formula	symmetry	case	theory	remark	result
amorphous InGaZnO_x (In/Ga/Zn molar ratio 3/1/1)	-	O atom (bonded to 3 In; 2.85 Å from the defect) at an O vacancy holding two H (charge 0; as two H on metals; the missing O was bonded to 1 In and 2 Ga; nearest metals Ga at 2.0 Å, Ga at 2.2 Å, In at 2.7 Å, In at 3.4 Å and In at 3.6 Å)	r²SCAN	such values missed their lab check; a learned potential made the glass	quadrupole coupling C_Q of ¹⁷O 4.73 MHz; field-gradient asymmetry η 0.27
bare wurtzite ZnO(101̄0) surface	-	surface Zn atom (bonded to 3 O, and to N of the adsorbate; 0.1 Å above the adsorbate-free surface's top heavy atom; one of 2 alike) beside the adsorbed product of the step SiH2(NEt2)2 → SiH2(NEt2)* + NEt2*, adsorbate coverage of 0.75 per nm²	r2SCAN on r2SCAN+rVV10 geometries	the product may have lower forms	Bader charge of Zn (ground state) 1.24 e; Bader charge of Zn (with the core hole, counting its charge) 1.79 e; range of the initial-state Zn 2p3/2 shifts over the like atoms (highest less lowest) 0.30 eV
wurtzite GaN	P63mc	P on N's site next to interstitial Be, charge +2, Cs symmetry, local vibrational mode: the 3rd highest of 6, mostly of atoms other than the defect's Be, in a phonon gap	r²SCAN	-	share of the mode's kinetic energy (on an N 1.70 Å from the defect's Be, the highest in share of 3 such) 0.35; share of the mode's kinetic energy (on an N 1.70 Å from the defect's Be, the 2nd highest in share of 3 such) 0.34; share of the mode's kinetic energy (on an N 1.70 Å from the defect's Be, the 3rd highest in share of 3 such) 0.17
splitting of surface-bound SiH₃SiHSiH₃ into surface-bound SiH₃SiH and SiH₃ on the Si-terminated (210) face of HfSi (b shortest, a longest)	-	-	r2SCAN+rVV10//rev-vdW-DF2	not checked against measurements; an adsorbate has partly split	reaction energy (each species adsorbed separately) -0.17 eV
C at the Σ3 (110) twist grain boundary in bcc W	-	interstitial, 2.35 solute atoms per nm²	LAK + Landauer transport	the same calculation in r2SCAN missed its lab check on pure metals' clean boundaries; the functionals differ widely on the added resistance; may not be converged	specific resistance added to the clean boundary's -0.55 fΩ m²; specific resistance 1.51 fΩ m²; mean electron reflection probability 51.4 %; Landauer conductance per area 0.3395 ×10¹⁵ S/m²
HfZrO4	Pc	La on Zr's site next to Sr on Hf's site, an ordered alloy, in its lowest form at each charge	r²SCAN	not checked against measurements	transition level above valence band (0/-1) 0.17 eV; pressure coefficient of the transition level's height above the valence band (0/-1) 2 meV/GPa; pressure coefficient of the transition level's depth below the conduction band (0/-1) 11 meV/GPa
amorphous In-Zn oxide (In:Zn = 2:1)	-	O atom (bonded to 3 In and 1 Zn; 2.94 Å from the defect) at an O vacancy holding one H (charge +1; as H on metal; the missing O was bonded to 3 In and 1 Zn; nearest metals In at 2.1 Å, In at 2.2 Å, In at 2.5 Å, Zn at 2.7 Å and In at 3.6 Å)	HSE06 on r2SCAN geometries	such values missed their lab check; a learned potential made the glass; includes a lasting rearrangement of the glass	quadrupole coupling C_Q of ¹⁷O 1.78 MHz
dissociation of adsorbed N₂H₄ into 2 adsorbed NH₂ on Ir(111) at a Cp precoverage of 1.9 nm⁻²	-	slab cell with a surface area of 1.61 nm²	harmonic transition-state theory on r2SCAN+rVV10//rev-vdW-DF2	the same calculation in rev-vdW-DF2 missed its lab check on clean surfaces' barriers; the layer rearranges into a lower form than its reference; the layer has a lower arrangement that the search missed	log10 of the backward rate constant in s⁻¹ (300 °C, per site at unit coverages) 0.4